Calculated properties

When Ta2O5 (phase not stated) is measured, the shear modulus is 58 GPa (effective C44 of textured sputtered film, surface acoustic waves), the Young's modulus is 119 GPa (film, e-beam deposited on Co-Cr substrate), the Poisson's ratio is 0.29 (film), the longitudinal speed of sound is 4.8 km/s (textured sputtered film, surface acoustic waves) and the transverse speed of sound is 2.6 km/s (textured sputtered film, surface acoustic waves). At the DFT-PBEsol level, Ta2O5 (Cmmm) (at 6 GPa) shows a Voigt–Reuss–Hill shear modulus of 65.92 GPa, a Hill Young's modulus EH of 182.1 GPa, a νH of 0.381, a polycrystalline P-wave velocity of 6.646 km/s and a transverse elastic wave velocity in the polycrystal of 2.912 km/s.

At the PET-OMAD-S (machine-learned potential) level, CaZnSn (P4/nmm) shows a c44 of 22.48 GPa, a νH of 0.279, a polycrystalline P-wave velocity of 3.900 km/s, a transverse elastic wave velocity in the polycrystal of 2.160 km/s and a Debye temperature derived from elastic moduli of 249.3 K.

According to B1WC, tetragonal Al5As6Ga (No. 115) (fixed GaAl5P6 cell) has a theoretical electronic band gap of 1.9 eV.

At the DFT (r2SCAN) level, tetragonal GaPPt2Zr2 (No. 122) shows a volume per atom of 19 Å³ per atom.